First-principles data

According to DFT (r2SCAN), the (101) surface of La2Rh2Pd in P4/mbm (5.1 Å film) has a calculated band gap of 0.0 eV.
At the hybrid DFT (HSE06) level, La6Co6Ni6As11P in C222, orthorhombic shows a density of states within about 0.4 eV of the Fermi level of 0.359 states/eV per atom.
According to DFT-LDA, a neutral missing lead atom (site 3 of 3) in Pb3TeO4I2 in C2, monoclinic (30-atom cell, from the pure elements) (remark: doubtful: it includes the strain energy of another functional's geometry) has a formation energy of 4.1 eV.
According to hybrid DFT (HSE06), a selenium-on-tellurium substitution (4-fold site) in Ti4SnTe8 in R-3m, rhombohedral (1 in 16) has a calculated gap between filled and empty levels of 0.000 eV.
According to hybrid DFT (HSE06), a neutral missing palladium atom (next to 8 Pd, 2 Pt and 2 V) in VPt2Pd6 in Fmmm, orthorhombic (27-atom cell) has a density of states within about 0.4 eV of the Fermi level of 0.673 states/eV per atom.
At the DFT (r2SCAN) level, Bi substituting for Zn in ZnN6 in C2 (1 in 6) shows a calculated widest gap near the Fermi level of 1.724 eV and a calculated gap between filled and empty levels of 1.265 eV.
According to DFT (PBEsol), a (11-20)-oriented surface of TlCdCrCl6 in P312, trigonal (6.5 Å film) has a largest spin moment on one atom of 2.616 μB.
According to HISS, a freestanding sheet of AcFBrI (remark: doubtful) has an ionization energy of 7.7 eV.
According to DFT-LDA, Ga7P3As4 in R3m, rhombohedral has a calculated widest gap near the Fermi level of 0.713 eV and a calculated gap between filled and empty levels of 0.713 eV.
According to HISS, a (10-11)-oriented surface of PdNi2Sn4 in R-3m, rhombohedral (10.6 Å film) has a work function of 4.6 eV.
At the DFT (r2SCAN) level, a neutral missing magnesium atom in Mg2BiO4 in I4_1/amd, tetragonal (28-atom cell) shows a mean outward shift of the defect site's first shell of neighbours of 0.217 Å and a largest shift of a host atom of 0.318 Å.
According to DFT (r2SCAN), a hydrogen-on-oxygen substitution in SrCa2TeO6 in R-3, rhombohedral (1 in 18) has a calculated widest gap near the Fermi level of 2.229 eV and a calculated gap between filled and empty levels of 0.778 eV.
At the DFT (r2SCAN) level, ordered In0.8Al0.2As in I-4, tetragonal shows a lattice constant a of 9.506 Å and a lattice constant c of 6.018 Å.
At the HISS level, a neutral La interstitial in La3Pd in Cmcm (24-atom cell) shows a density of states within about 0.4 eV of the Fermi level of 0.937 states/eV per atom.
According to DFT (r2SCAN), CrIr2Ru3 in Amm2 has a mean distance from Ir to its 12 nearest neighbours of 2.671 Å.
At the DFT (r2SCAN) level, a (11-20)-oriented surface of Nb2C in P-3m1, trigonal (6.2 Å film) shows a surface energy of 3.2 J/m².